First-principles data

Crystal & Symmetry & Theory & Shear modulus (Hill average) [GPa] & Young's modulus (Hill average) [GPa] & Highest zone-centre vibration of the computed cell [cm⁻¹] & Energy of mixing from InGa3As4 and Al3InAs4 in the P-43m structure [meV/atom] \\
\hline
ordered Al$_{0.125}$In$_{0.25}$Ga$_{0.625}$As & I$\bar{4}$m2, no. 119 & PET-MAD-S 1.6 (machine-learned potential) & 35.84 & 89.95 & 344.4 & 0.716 \\